First-principles data

atomic I adlayer on Si-terminated C49-TiSi$_2$(021) (a < c < b), 1.36 nm² cell
functional: r²SCAN+rVV10//rev-vdW-DF2
remark: not checked against measurements
average formation energy per adsorbate at a coverage of 0.7 nm⁻², relative to gas-phase I2: -1.84 eV
average formation energy per adsorbate at a coverage of 1.5 nm⁻², relative to gas-phase I2: -1.83 eV
average formation energy per adsorbate at a coverage of 2.2 nm⁻², relative to gas-phase I2: -1.80 eV
average formation energy per adsorbate at a coverage of 2.9 nm⁻², relative to gas-phase I2: -1.72 eV
average formation energy per adsorbate at a coverage of 3.7 nm⁻², relative to gas-phase I2: -1.68 eV
average formation energy per adsorbate at a coverage of 5.9 nm⁻², relative to gas-phase I2: -1.59 eV

Si-terminated Mo$_3$Si(110) with an adlayer of O atoms, 1.35 nm² cell
functional: r²SCAN+rVV10//rev-vdW-DF2
remark: not checked against measurements; lies above a mixture of thinner and denser layers in rev-vdW-DF2
average formation energy per adsorbate at a coverage of 3.0 nm⁻², relative to gas-phase O$_2$: -3.27 eV
average formation energy per adsorbate at a coverage of 5.9 nm⁻², relative to gas-phase O$_2$: -3.31 eV
average formation energy per adsorbate at a coverage of 8.9 nm⁻², relative to gas-phase O$_2$: -3.32 eV